Calculated properties

We ran PBE+D3(BJ) on orthorhombic Sn2S3Se in Pmc21, #26 (uniaxial strain ∥ [010]: +1.2%) and found that its effective mass of electrons is 0.33 mₑ.
We ran vdW-DF-C09 on monoclinic BaSnP2O8 in C2/m, #12 (uniaxial strain ∥ [010]: -1.5%) and found that its effective mass of electrons is 0.69 mₑ.
We ran DFT (PBEsol) on orthorhombic SrZrO3 in Pnma, #62 (uniaxial strain ∥ [010]: -3%) and found that its effective mass of electrons is 0.68 mₑ.
We ran r2SCAN meta-GGA on rhombohedral Sc2In3Al2N7 in R3m, #160 (uniaxial strain ∥ [0001]: +1%) and found that its effective mass of electrons is 0.57 mₑ.